BaMgLaBiO5 (Imm2)
functional: WC
remark: doubtful: it includes the strain energy of another functional's geometry
formation energy referenced to the Immm phases of BaMgLa$_2$O$_5$ and BaMgBi$_2$O$_5$: -8.554 meV per atom